Calculated properties

With r²SCAN, we obtain for Co substituting for Cu at the (211) twin boundary in θ-CuAl2 (with 1.36 solute atoms per square nanometre) (remark: not checked against measurements; may include another fault beside the boundary) a segregation energy from the same sort of site in bulk CuAl2 (negative if bound) (most stable site) of -0.32 eV.